Calculated properties

transition-state theory on optB88-vdW//r2SCAN+rVV10 predicts that the reaction MoOCl4 → MoOCl3* + Cl* at a full inhibitor layer of acetylacetone (enol) (bound by Hacac → C5H7O2* + ½ H2; 3.4 per nm²), less one molecule per cell, on TiN (100), bare (supercell area 1.78 nm², p_gas = 10 Pa) (remark: not checked against measurements; from a constrained structure, not a true saddle; its electronic state is in doubt; with estimated vibrations) has a log k (base 10, k in s⁻¹) for the surface reaction from the adsorbed state at 400 °C of 12.1, a log kb (base 10, backward reaction, s⁻¹) at 400 °C of 12.7 and a log10 of forward reaction events per site per second at 400 °C, disregarding the reverse reaction of 4.1.